Calculated properties

Ta5VSi2 in P-4m2
functional: DFT-PBEsol
remark: doubtful: the cell and its end members may not have kept one structure
energy of mixing from V3Si and Ta3Si in the Pm-3n structure: 27.92 meV/atom